Simulation summary

GaAlN2 (space group C2/m) was studied in PBEsol, where its electron effective mass equals 0.32 electron masses.
P2SSe2 (space group No. 12) (under 0.5 GPa pressure) was studied in r²SCAN+D3(BJ), where its electron effective mass equals 0.32 electron masses.
Fe2MgSr3O9 (space group No. 164) ((0001) plane strained biaxially by -4.5%) was studied in PBEsol (remark: doubtful), where its electron effective mass equals 1.85 electron masses.
Within PBEsol+U+SOC, cubic YOH (space group No. 216) is found to have an electron effective mass of 0.61 electron masses.
Within r²SCAN+rVV10, Cs2NaYbI6 (space group Fm-3m) is found to have an electron effective mass of 0.85 electron masses.
Within r2SCAN, Ba5As2OSe (space group No. 123) is found to have an electron effective mass of 0.32 electron masses.
C6Cl2N2S4 (space group No. 14) (under 6 GPa pressure) was studied in r²SCAN+D3(BJ), where its electron effective mass equals 0.86 electron masses.
SnMgLi2S4 (space group No. 82) was studied in PBEsol, where its electron effective mass equals 0.39 electron masses.
Within r2SCAN, Ca2PbO4 (space group I4/mmm) is found to have an electron effective mass of 0.43 electron masses.
InB2N3 (space group P63/m) (at 1 GPa) was studied in optB88-vdW, where its electron effective mass equals 0.29 electron masses.
Within HSE06+D3, LaFI2 (space group No. 160) (remark: doubtful: two programs disagree under rev-vdW-DF2) is found to have an electron effective mass of 0.84 electron masses.
Within r²SCAN+rVV10, VSeSN3Cl2 (space group No. 2) is found to have an electron effective mass of 3.25 electron masses.